Computed values

tetragonal Br4I2K2Pd (I4/mmm) | r2SCAN+rVV10 | net magnetic moment 0.0 μB per atom
hexagonal IrTe3Zr4 (P-6m2) | r²SCAN | volume 24 Å³ per atom
Ag2SiP2 (I-42d) | HSE06 | computed band gap 0.6 eV
orthorhombic CFe2SiSm (Cmcm), nonmagnetic calculation | GGA-PBE | shear modulus 91 GPa | Young's modulus 232 GPa
AgAl3Te5 (C2) | r²SCAN | net magnetic moment 0.0 μB per atom
SrLuCuCoO5 (P4mm) | r²SCAN | density 7.18 g/cm³ | cohesive energy 5.49 eV/atom
Sr2NdFeO5 (Ima2) | r2SCAN+U (remark: 4f moments left out) | largest atomic moment 3.66 μB | magnetisation 0.00 T | lead of parallel spins over the best other order -8 meV per magnetic atom
cubic Li3Pd4Zr (Im-3m) | r²SCAN | density 7.57 g/cm³ | energy above competing phases 59 meV/atom | cohesive energy 3.85 eV/atom | states at Fermi level 0.62 per eV per atom
rhombohedral CrO3Ti (R3c) | r2SCAN+rVV10 | largest atomic moment 2.19 μB | magnetisation 0.47 T | size of the spin polarisation at Fermi level 100 %
monoclinic HfO6Se2 (P21/c) | GGA-PBE | computed least direct gap 4.47 eV
CoPt (P63/mmc) | GGA-PBE | density 15.45 g/cm³ | energy above competing phases 62 meV/atom | cohesive energy 5.30 eV/atom | states at Fermi level 1.09 per eV per atom [experiment: CoPt (P4/mmm): density 15.5 g/cm³]
SrCaCuH6 (P4/nmm) | r²SCAN | net magnetic moment 0.0 μB per atom